DFT results

formula; symmetry; system; method; remark; result
HfFeNiSi2; Cccm; -; r2SCAN; -; DOS near E_F (about ±0.2 eV) 0.467 states/eV per atom
Ta5Ti3; Im-3m; -; optB86b-vdW; -; DOS near E_F (about ±0.2 eV) 1.776 states/eV per atom
Al3PtRu2; No. 123; pressure: 5 GPa; SCAN; -; DOS near E_F (about ±0.2 eV) 0.433 states/eV per atom
Nb3V; No. 63; -; MS1; -; DOS near E_F (about ±0.2 eV) 1.448 states/eV per atom
TiAu4; I4/m; -2% biaxial strain in the (001) plane; r2SCAN; doubtful: the average over energy may be far from the value at the Fermi level itself, and can even change the other way; DOS near E_F (about ±0.2 eV) 0.597 states/eV per atom
Fe2Ni; No. 71; +2% (010) biaxial strain, out-of-plane dimension fixed; r2SCAN; doubtful: it relaxed to a cell whose proportions differ from the given one's by over 8%; "DOS near E_F (about ±0.2 eV) 0.602 states/eV per atom; average Fermi velocity 4.216 10⁵ m/s; electron spin polarization in an energy window around E_F -57.22 %; largest on-site spin moment 2.960 Bohr magnetons; strain energy 10.21 meV atom⁻¹; average in-plane stress (tensile positive) 7.065 GPa"
Co2O3Sr; No. 65; -; PBEsol; -; "DOS near E_F (about ±0.2 eV) 0.856 states/eV per atom; electron spin polarization in an energy window around E_F -73.77 %"
TaTi2; No. 227; -; rMS-RPBEl; -; "DOS near E_F (about ±0.2 eV) 1.498 states/eV per atom; electron spin polarization in an energy window around E_F -5.51 %; largest on-site spin moment 0.703 Bohr magnetons"
KAsTe3; Immm; -; LDA; -; DOS near E_F (about ±0.2 eV) 0.536 states/eV per atom
In2NOSc6; No. 123; -; r2SCAN; -; "DOS near E_F (about ±0.2 eV) 0.563 states/eV per atom; Hill shear modulus 80.55 GPa; VRH Young's modulus 193.9 GPa; elastic stiffness coefficient c11 212.5 GPa; elastic stiffness coefficient c12 57.33 GPa; elastic stiffness coefficient c13 57.59 GPa"
TaSSe; -; sheet, +2% uniaxial strain along a shortest lattice vector; PBEsol; -; "DOS near E_F (about ±0.2 eV) 0.803 states/eV per atom; strain energy 3.478 meV atom⁻¹; uniaxial stress (tension positive) 1.841 N/m"
Nb2Mo2CN3; P3m1; at 3 GPa; PBEsol; -; DOS near E_F (about ±0.2 eV) 0.400 states/eV per atom
CsCd4Bi3; P4/mmm; -; HSE06; doubtful; DOS near E_F (about ±0.2 eV) 0.091 states/eV per atom
HfZr2In; P4/mmm; -; SCAN; -; DOS near E_F (about ±0.2 eV) 0.771 states/eV per atom
Ga4MnNi; No. 123; lattice parameters set to MnNiSi4 values; PBEsol; -; "DOS near E_F (about ±0.2 eV) 0.423 states/eV per atom; electron spin polarization in an energy window around E_F -13.62 %; largest on-site spin moment 1.841 Bohr magnetons"
Co3Ni4Pd; No. 8; -; optPBE-vdW; -; "DOS near E_F (about ±0.2 eV) 1.163 states/eV per atom; electron spin polarization in an energy window around E_F -74.03 %; largest on-site spin moment 1.702 Bohr magnetons"